{"formula": "La₄N₂Se₃", "sg": "C2/c", "case": "Hᵢ, in the growth limit that most favours this defect", "xc": "r2SCAN+rVV10 with HSE06 band edges", "defect formation enthalpy with the Fermi energy at midgap [eV]": 0.21}